DFT results

compound & symmetry & functional & real permittivity ε′ at 633 nm & imaginary part of the relative permittivity at 633 nm \\
\hline
triclinic Cu$_3$Ag & P$\bar{1}$ & r2SCAN meta-GGA & -10 & 6.3 \\
La2Pd4Cu3 & Cmce & r2SCAN meta-GGA & 1.0 & 22 \\
monoclinic BaAu$_{11}$Zn & C2/m & r2SCAN meta-GGA & -12 & 12 \\
orthorhombic CaLaZnSi$_3$ & Fmmm & r2SCAN meta-GGA & 3.5 & 9.2 \\
monoclinic Ca$_4$AgIn & P2$_1$/m & r2SCAN meta-GGA & -8.9 & 10 \\
tetragonal LaMg$_2$Ga$_2$ & I4/mmm & r2SCAN meta-GGA & -3.3 & 20 \\
hexagonal LaAu$_2$Ga$_3$ & P6/mmm & r2SCAN meta-GGA & -9.2 & 20 \\
monoclinic CaZnGa & C2/m & r2SCAN meta-GGA & -0.51 & 25 \\